Calculated properties

Calculations on the band of the antisymmetric Ge-H stretch of GeH3 bonded to Ge (2 modes per cell) at the reacting site after the step GeH4(g) → GeH3* + H* (at neighbouring atoms of two dimers in one row (bare Ge and bare Ge)) on clean Si(001)-2×1 (2.4 nm² cell) with DFT (PBEsol) (remark: the product may have lower forms) yield an average bond length for the stretching mode of 1.534 angstrom.
With DFT (PBEsol), we obtain for the band of the O-H stretch of weakly hydrogen-bonded OH bonded to Hf and Si (one mode per cell) at the reacting site after the step O-HfCl3* + N2H4 → O-HfCl2(NHNH2)* + HCl (earlier: HfCl4 binds at O-H and loses Cl as HCl) on α-cristobalite SiO2(101) with 4.9 single silanols per nm² (1.6 nm² cell) (remark: the product may have lower forms) an average bond length for the stretching mode of 0.989 angstrom.